Simulation summary

[r2SCAN+rVV10] initially bare W(110), after adsorbing 14.2 N per nm², 0.85 nm² cell (remark: a rebuilt layer, which a real surface needn't reach; from a provisional projection): average ICOHP of the intact W–W back bonds before surface modification, for a lifted surface W that binds 3 added N = -2.57 eV, mean ICOHP of unbroken backbonds to W after surface modification (lifted surface W bound to 3 of the added N atoms) = -2.13 eV